Calculated properties

HSE06-D3(BJ)//r²SCAN+rVV10 gives the reaction Zn(tfac)2* → Zn vacancy + Zn(tfac)2(g) (tfac = trifluoroacetylacetonate) at a top Zn atom (originally bonded to 4 F and 1 O) on fluorinated wurtzite ZnO(10-10) with 11.9 F/nm² (surface area of 1.34 nm² per cell) (remark: not checked against measurements; the surface is metastable, as it has a lower form) an etch product desorption energy of 2.18 eV. RPBE//r²SCAN+rVV10 gives the reaction In(hfac)3* → In vacancy + In(hfac)3(g) at a top In atom (originally bonded to 6 F) on InF3 (01-12) surface (surface area of 1.17 nm² per cell) (remark: not checked against measurements; a state may be metastable; crowded by its periodic images) an etch product desorption energy of -1.64 eV. rev-vdW-DF2//r²SCAN+rVV10 predicts that the reaction Al(NMe2)3* → Al vacancy + Al(NMe2)3(g) at a top Al atom (originally bonded to 3 F and 3 O) on fluorinated α-Al2O3(0001), with 10.2 F per nm² (in a rebuilt form of the surface, 1.37 nm² cell) (remark: not checked against measurements; a state may be metastable; the starting site has a lower form; the surface has many rebuilt forms, and lower ones may exist) has an etch product desorption energy of 5.22 eV. RPBE//r²SCAN+rVV10 gives the reaction Zr(CH3)4* → Zr(CH3)4(g) at the added Zr atom (originally bonded to 6 F) on β-ZrF4(100) with one added ZrF4 unit (1.54 nm² cell) (remark: not checked against measurements) an etch product desorption energy of -0.06 eV. rev-vdW-DF2//r²SCAN+rVV10 predicts that the reaction Hf(HCOO)4* → Hf vacancy + Hf(HCOO)4(g) at a top Hf atom (originally bonded to already come out onto the surface, 6.3 Å from its site, and has 6 F) on fluorinated monoclinic HfO2(-111), with 18.3 F per nm² (in a rebuilt form of the surface, 1.31 nm² cell) (remark: not checked against measurements; the surface has many rebuilt forms, and lower ones may exist; the surface is metastable, as it has a lower form) has an etch product desorption energy of 3.69 eV. r²SCAN+rVV10 predicts that the reaction Hf* + 4 F* → Hf vacancy + HfF4(g) at a top Hf atom (originally bonded to 6 F) on a-HfF4 (surface area of 1.39 nm² per cell) (remark: not checked against measurements; one site of one small amorphous model) has an etch product desorption energy of 3.00 eV. rev-vdW-DF2//r²SCAN+rVV10 gives the reaction In(dmae)3* + 3 H* (on O) → In vacancy holding 3 H + In(dmae)3(g) (dmae = 2-dimethylaminoethoxide) at a top In atom (originally bonded to 5 O) on pristine bixbyite In2O3(111) surface (surface area of 1.78 nm² per cell) (remark: not checked against measurements; a state may be metastable; crowded by its periodic images; the last uptake includes an O atom's return to its site) an etch product desorption energy of 3.16 eV. r²SCAN+rVV10 gives the reaction ZrCl2* + 2 F* → Zr vacancy + ZrF2Cl2(g) at a top Zr atom (originally bonded to 6 F) on a-ZrF4 (surface area of 1.39 nm² per cell) (remark: not checked against measurements; a state may be metastable; one site of one small amorphous model) an etch product desorption energy of 2.49 eV. rev-vdW-DF2//r²SCAN+rVV10 predicts that the reaction Rh(HCOO)* → Rh(HCOO)(g) at the added Rh atom (originally bonded to 3 Rh) on adatom on Rh(111) (surface area of 1.55 nm² per cell) (remark: not checked against measurements; its electronic state is in doubt; r2SCAN+rVV10's magnetism here may be an artefact) has an etch product desorption energy of 4.55 eV. rev-vdW-DF2//r²SCAN+rVV10 gives the reaction Mo(acac)3* → Mo(acac)3(g) at the added Mo atom (originally bonded to 4 Mo) on adatom on Mo(110) (surface area of 1.75 nm² per cell) (remark: not checked against measurements; a state may be metastable) an etch product desorption energy of 7.13 eV. ωB97M-V//r²SCAN+rVV10 gives the reaction Ga(CF3COO)3* + 3 H* (on O) → Ga vacancy holding 3 H + Ga(CF3COO)3(g) at a top Ga atom (originally bonded to 3 O) on clean β-Ga2O3(010) surface (surface area of 1.37 nm² per cell) (remark: not checked against measurements; a state may be metastable; crowded by its periodic images; the surface is metastable, as it has a lower form) an etch product desorption energy of 5.46 eV. RPBE//r²SCAN+rVV10 predicts that the reaction Mg(CH3)2* → Mg vacancy + Mg(CH3)2(g) at a top Mg atom (originally bonded to 5 Cl) on MgCl2(10-14) (1.56 nm² cell) (remark: not checked against measurements) has an etch product desorption energy of 0.86 eV. HSE06-D3(BJ)//r²SCAN+rVV10 gives the reaction Al(C2H5)* + 2 F* → AlF2(C2H5)(g) at the added Al atom (originally bonded to 5 F) on α-AlF3(01-12) decorated with a single added AlF3 unit (surface area of 1.92 nm² per cell) (remark: not checked against measurements) an etch product desorption energy of 3.13 eV. r²SCAN+rVV10 gives the reaction Hf(NH3)* + 4 F* → Hf vacancy + HfF4(NH3)(g) at a top Hf atom (originally bonded to 5 F and 1 O) on amorphous HfO2 surface with an F coverage of 6.7 nm⁻² (surface area of 1.19 nm² per cell) (remark: not checked against measurements; a state may be metastable; one patch of a glass that a learned potential made; the surface is metastable, as it has a lower form) an etch product desorption energy of 4.70 eV. HSE06-D3(BJ)//r²SCAN+rVV10 predicts that the reaction Al(HCOO)* + 2 F* → Al vacancy + AlF2(HCOO)(g) at a top Al atom (originally bonded to 4 F and 2 O) on a-AlOF (on a reconstructed surface, cell area 1.39 nm²) (remark: not checked against measurements; one site of one small amorphous model) has an etch product desorption energy of 5.69 eV. r²SCAN+rVV10 gives the reaction Ga(hfac)2* + F* → Ga vacancy + GaF(hfac)2(g) at a top Ga atom (originally bonded to 5 F) on a-GaF3 (surface area of 1.39 nm² per cell) (remark: not checked against measurements; crowded by its periodic images; one site of one small amorphous model) an etch product desorption energy of 2.83 eV. RPBE//r²SCAN+rVV10 gives the reaction Zn(py)* + 2 Cl* → Zn vacancy + ZnCl2(py)(g) (py = pyridine) at a top Zn atom (originally bonded to 4 Cl) on δ-ZnCl2 (100) slab (surface area of 1.82 nm² per cell) (remark: not checked against measurements) an etch product desorption energy of 0.54 eV. r²SCAN+rVV10 predicts that the reaction Sn(OCH3)* + 3 F* → Sn vacancy + SnF3(OCH3)(g) at a top Sn atom (originally bonded to 6 F) on SnF4 (001) surface (surface area of 1.65 nm² per cell) (remark: not checked against measurements) has an etch product desorption energy of 4.73 eV. r²SCAN+rVV10 predicts that the reaction Ni(OCH3)2* → Ni vacancy + Ni(OCH3)2(g) at a top Ni atom (originally bonded to 5 Cl) on NiCl2 (10-14) surface (surface area of 1.44 nm² per cell) (remark: not checked against measurements) has an etch product desorption energy of 4.05 eV. RPBE//r²SCAN+rVV10 gives the reaction Sc(NH3)2* + 3 F* → Sc vacancy + ScF3(NH3)2(g) at a top Sc atom (originally bonded to 5 F) on ScF3(100) at its fivefold site (1.62 nm² cell) (remark: not checked against measurements; a state may be metastable; the vacancy's form may be peculiar to r2SCAN+rVV10) an etch product desorption energy of 3.68 eV. ωB97M-V//r²SCAN+rVV10 predicts that the reaction La(en)* + 3 F* → La vacancy + LaF3(en)(g) (en = ethylenediamine) at a top La atom (originally bonded to 9 F) on LaF3 (0001) surface (surface area of 1.33 nm² per cell) (remark: not checked against measurements) has an etch product desorption energy of 6.52 eV.